Calculated properties

Within GGA-PBE, cubic CaTiO3 (Pm-3m) is found to have an average electron effective mass of 0.56 mₑ.
Within GW (G0W0@PBE), rock-salt NaF (Fm-3m, no. 225) (-2% uniaxial strain along [110]) is found to have a calculated smallest direct gap of 10.38 eV. In experiments on unstrained NaF (NaCl structure, Fm-3m), the band gap is 11.6 eV.
NbZr2TiO8 (C2/m) was studied in GGA-PBEsol, where its E_f equals -3.13 eV atom⁻¹.
MgCdZn2O4 (Pm) was studied in GGA-PBE, where its lattice parameter along the a axis equals 5.442 Å, its cell parameter along the b axis equals 3.361 Å, its unit-cell parameter c equals 5.867 Å, its theoretical density equals 5.130 g/cc, its mean NN distance equals 2.018 Å and its conventional unit-cell parameter β equals 90.51 °.
Within GGA-PBEsol, 21R-SiC (-0.8% biaxial strain in the (10-10) plane) is found to have an average electron effective mass of 0.44 mₑ. In experiments on unstrained SiC (phase not stated), the electron mass is 0.6 m_e.
Within GGA-PBE, AgIn (P3m1, no. 156) (-0.8% uniaxial strain along [0001]) is found to have a Fermi velocity averaged over the Fermi surface of 9.306 10⁵ m/s.
Within PET-OMAD-S (machine-learned potential), LiAuSb (P4222) is found to have a volume per atom of 21.9 Å^3/atom.
HfZn3 (Pm-3m) was studied in GGA-PBEsol (remark: without LO-TO splitting), where its maximum zone-center phonon frequency (no LO-TO splitting) equals 196 cm^-1.
InAlN2 (P3m1, no. 156) was studied in r²SCAN+rVV10, where its calculated VBM–CBM gap equals 0.93 eV. As measured, Al0.5In0.5N (alloy, wurtzite, P63mc) has an optical gap of 2.56 eV (film, sputtered on sapphire, degenerate n-type 10^20-10^21 cm-3, Burstein-Moss shifted).
Within GGA-PBE, MgSnO2 (Imma, no. 74) (Imm2 order) is found to have a theoretical density of 4.024 g/cc and a mean NN distance of 2.065 Å.
SiGe15 (P3m1, no. 156) (-1% biaxial strain in the (0001) plane) was studied in GGA-PBEsol, where its average in-plane stress (σ_xx + σ_yy)/2 (tensile > 0) equals -1.688 GPa.
Within GGA-PBE, AgAu3Cu2Sn2 (Pm, no. 6) (+3% biaxial strain in the (001) plane) is found to have a lattice parameter along the a axis of 5.673 Å, a cell parameter along the b axis of 4.381 Å, a unit-cell parameter c of 6.276 Å, a theoretical density of 11.68 g/cc, a mean NN distance of 2.731 Å and a shortest Ag–X distance (X in the first shell) of 2.775 Å.
Within r²SCAN+rVV10, ZrSi4CGe4 (Imm2) (remark: doubtful: it includes the strain energy of another functional's geometry) is found to have an E_f of 0.11 eV atom⁻¹.
Within WC, antifluorite Mg2Sn (on the lattice of Mg2Pb) is found to have a compression modulus of 38 GPa. Measurements on unstrained Mg2Sn (Fm-3m) find a bulk modulus of 41.66 GPa (298 K, adiabatic).
Sr2TiN2F2 (I4/mmm, no. 139) was studied in SevenNet-0 (machine-learned potential) (remark: without LO-TO splitting), where its maximum zone-center phonon frequency (no LO-TO splitting) equals 438 cm^-1.
In5AlAs4N2 (Pmm2, no. 25) was studied in GGA-PBEsol, where its E_f equals -0.10 eV atom⁻¹.